Simulation summary

[PBE] Cu2 In1 O4 Sc1 (space group P-3m1): bulk modulus = 128 GPa
[PBE] In1 Sb1: bulk modulus = 37 GPa; vs measured: bulk modulus 45.6 GPa (zincblende, ultrasonic)